Simulation summary

Calculations on Cr3Al (Pm-3n) with DFT-PBEsol yield a formation energy of -0.08 eV atom⁻¹.
Calculations on Ca4Ni4Al (C2/m) (-0.75% biaxial strain in the (010) plane) with DFT (r2SCAN) yield a length of lattice vector a of 10.52 Å, a b-axis lattice constant of 4.124 Å, a lattice parameter c of 8.829 Å, a density ρ of 3.856 g/cc, a mean NN distance of 2.585 Å and a shortest Ni–neighbor distance in the first coordination shell of 2.295 Å.
With DFT-PBEsol, we obtain for TiCo7 (Fm-3m) (-2.25% biaxial strain in the (001) plane, other dimensions held) a net magnetization of 0.95 μB/atom.
With DFT (r2SCAN), we obtain for CuWS4 (P2/c) (remark: doubtful: the result may have an error that comes from the set-up or the analysis) a mean distance between the S site and its first-shell neighbors of 2.368 Å.
Calculations on La3Ag3Sb4 (I-43d) (on the lattice of La3Au3Sb4) with DFT (r2SCAN) yield a hole conductivity effective mass (directional harmonic mean) of 0.531 m0.
Calculations on BaMgSeSO8 (R3) (at 10 GPa) with CHGNet 0.3.0 (machine-learned potential) yield an atomic volume of 11.9 Å³/atom.
With DFT-PBEsol, we obtain for IrCu2Ni (I4/mmm) (-2.4% biaxial strain in the (100) plane) an atomic volume of 11.8 Å³/atom.
Calculations on K2MgCl2I2 (I4/mmm) (at 2 GPa) with DFT (LDA) yield a median optical transition energy of 7.765 eV.
Calculations on dry ice (carbon dioxide) with HSE06+D3 yield a calculated band gap of 8.56 eV.
Calculations on NbS (P-6m2) with hybrid DFT (HSE06) yield a density of states N(E) averaged over approximately EF ± 0.2 eV of 0.513 states/eV per atom and an avg. Fermi velocity vF of 6.808 10⁵ m/s.
Calculations on Pd5Cu4 (I4/mmm) (+2% biaxial strain in the (100) plane, other dimensions held) with r2SCAN+SOC yield a density of states N(E) averaged over approximately EF ± 0.2 eV of 0.719 states/eV per atom.
With N12, we obtain for YScSb (I4/mmm) a min. optical phonon freq. at Γ (imag. as negative) of 90.56 cm^-1.
With SevenNet-0 (machine-learned potential), we obtain for Mg2Si2SbPAs2 (P1) an incompressibility of 56 GPa.
Calculations on CdZn4SeTe4 (Cm) (+1.2% shear strain between [0001] and [1-100]) with DFT (r2SCAN) yield a hole conductivity effective mass (directional harmonic mean) of 0.306 m0, a strain energy of 0.251 meV atom⁻¹ and a shear stress τ of 0.232 GPa.
With DD-r2SCANH, we obtain for ScSbSe3 (P21/m) (-0.8% biaxial strain in the (001) plane) a calculated direct band gap of 1.583 eV.
Experiment gives unstrained CdSe (P63mc) an electron mass of 0.13 m_e (mean value). With TPSS, we obtain for wurtzite cadmium(II) selenide (+4.5% shear strain between [11-20] and [0001]) an average electron effective mass of 0.08 m0.
With hybrid DFT (HSE06), we obtain for CdHg2ZnTe4 (I-4) (+1.6% biaxial strain in the (001) plane) a length of lattice vector a of 6.556 Å, a lattice parameter c of 12.66 Å, a density ρ of 6.647 g/cc, a mean NN distance of 2.747 Å, a shortest Cd–neighbor distance in the first coordination shell of 2.845 Å and a longest Cd bond length in the first coordination shell of 2.845 Å.
Calculations on Au2Al2S3Te (C2) with hybrid DFT (HSE06) yield a density ρ of 5.938 g/cc, a mean NN distance of 2.346 Å, a b-axis lattice constant of 5.748 Å, a lattice parameter c of 6.036 Å and an angle between the a and c axes of the conventional cell of 116.8 °.
Calculations on BeNa2GeS4 (I-4) with PET-OMat-S (machine-learned potential) yield a formation energy of -0.90 eV atom⁻¹.
With DFT-PBEsol, we obtain for In2SnCl4 (C2/m) a formation energy of -0.86 eV atom⁻¹.
With hybrid DFT (HSE06), we obtain for Ir3Fe (Cmcm) (+2% biaxial strain in the (001) plane, other dimensions held) a density of states N(E) averaged over approximately EF ± 0.4 eV of 0.515 states/eV per atom and a maximum site-projected spin moment of 3.632 Bohr magnetons.
With OFR2, we obtain for MgSc2SiO6 (R-3) an atomic volume of 9.8 Å³/atom.
With optB86b-vdW, we obtain for VFeIrNi (Pmmm) (+1% biaxial strain in the (001) plane) (remark: doubtful) a density of states N(E) averaged over approximately EF ± 0.2 eV of 0.640 states/eV per atom, an avg. Fermi velocity vF of 3.128 10⁵ m/s, a spin polarization near the Fermi level of -39.34 % and a maximum site-projected spin moment of 2.012 Bohr magnetons.
With DFT (LDA), we obtain for C2H12B2N2 (P21/c) (at 6 GPa) a calculated direct band gap of 5.957 eV.
With r2SCAN0, we obtain for MgSc2SnN4 (Pmm2) a calculated band gap of 2.80 eV.
With DFT-PBEsol, we obtain for CePtZn2 (Cmcm) (remark: doubtful: the average over energy may be far from the value at the Fermi level itself, and can even change the other way) a density of states N(E) averaged over approximately EF ± 0.2 eV of 1.661 states/eV per atom.
Calculations on K4BeAsP (R3m) with hybrid DFT (HSE06) yield a formation energy of -0.46 eV atom⁻¹.
Calculations on PtZr3S6Se2 (R-3m) (+0.8% uniaxial strain along [0001]) with DFT (r2SCAN) yield a strain energy of 0.301 meV atom⁻¹ and a uniaxial normal stress (compression negative) of 0.576 GPa.
With DFT (LDA), we obtain for ZrPdNi2Si4 (Pm) (remark: doubtful: it includes the strain energy of another functional's geometry) a formation energy of -0.58 eV atom⁻¹.
Calculations on Bi2LaAlO6 (R3) with WC (remark: doubtful: it includes the strain energy of another functional's geometry) yield a formation energy of -2.13 eV atom⁻¹.
Calculations on Ni4GeSi3 (P4mm) with hybrid DFT (HSE06) yield an atomic volume of 11.7 Å³/atom.
With DFT-PBEsol, we obtain for AuAgCu2In (R3m) a formation energy of 0.12 eV atom⁻¹.